## SrO2 (Pnma)
GGA-PBEsol results
lattice parameter a: 8.201 angstrom
cell length b: 4.873 angstrom
c lattice constant: 5.145 angstrom
ρ_calc: 3.864 g/cm3
⟨dNN⟩: 1.824 angstrom
shortest center-to-vertex distance in the O coordination polyhedron: 1.495 angstrom
experiment: SrO2 (tetragonal, I4/mmm): density 4.78 g/cm³ (298 K)

## Ni8N (Fm-3m), spins alternating (001) planes
GGA-PBEsol results
ρ_calc: 8.902 g/cm3
⟨dNN⟩: 1.984 angstrom